DFT results

compound & theory & remark & exchange frequency per pathway with a surface atom at 25 °C [s⁻¹] & exchange frequency per pathway with a surface atom at 100 °C [s⁻¹] & exchange frequency per pathway with a surface atom at 250 °C [s⁻¹] & exchange frequency per pathway with a surface atom at 400 °C [s⁻¹] \\
\hline
single cobalt adatom on Cu(100) whose surface layer is a quarter Ni & transition-state theory on PBEsol with r²SCAN+rVV10's prefactor & not checked against measurements; the added element's arrangement is assumed; the prefactor is assumed, and may be tenfold off & 0.0086 & 7.6 & 17000 & 1.3e+06 \\